Crystal, Symmetry, Case, Method, Result
Al2 Li1 Na1 Te4, "Pc, no. 7", -, r2SCAN, bulk modulus B0 28 GPa
Ag1 Bi1 K4 Se1, "Imma, no. 74", -, r2SCAN+rVV10, magnetic moment per atom 0.00 μB/atom
Au1 Sb1 Tl1, "Pna21, no. 33", -, r2SCAN+rVV10, magnetic moment per atom 0.00 μB/atom
Ba2 Hf3 O8, "C2/m, no. 12", -, "r2SCAN+U ΔSCF, scaled to measurement", estimated lowest 4f→5d absorption energy of Ce³⁺ 3.86 eV
BaSrTi2O6 (BST50), "R3m, no. 160", -, r2SCAN, crystal density 5.54 g/cm^3; decomposition energy ΔEd (compound minus competing phases) 9 meV per atom; E_coh per atom 6.45 eV atom⁻¹
BiCu16Hg8Si7Te31I, Cm, (001) surface, r2SCAN, surface energy 0.34 J m⁻²
Bi17 Gd1 S1 Se18 Te17, "Cm, no. 8", -, HSE06, calculated electronic band gap 0.59 eV
Au2 Cd8 Hg1 La1, "I41/amd, no. 141", -, r2SCAN, magnetic moment per atom 0.00 μB/atom
Ba1 Ca4 O5, "R-3m, no. 166", -, HSE06, calculated electronic band gap 3.75 eV
Ga1 Mn2 Nb1, "Cmcm, no. 63", (221) slab, r2SCAN, work function 4.30 eV
Se2 Sn1 Sr1, "C2/m, no. 12", -, r2SCAN+rVV10, crystal density 5.22 g/cm^3; decomposition energy ΔEd (compound minus competing phases) 49 meV per atom; E_coh per atom 4.07 eV atom⁻¹
Cu2TiAl, Fm-3m, -, r2SCAN, current spin polarisation (positive for majority spin) 0.00 %; ħω_p (minimum over directions) 4.88 eV; plasma frequency maximized over polarization directions 4.88 eV; resistivity–mean free path product 11.5 10⁻¹⁶ Ω m²; product of bulk resistivity and mean free path along the most favourable axis 11.5 10⁻¹⁶ Ω m²; resistivity times electron mean free path along the axis where the product is largest 11.5 10⁻¹⁶ Ω m²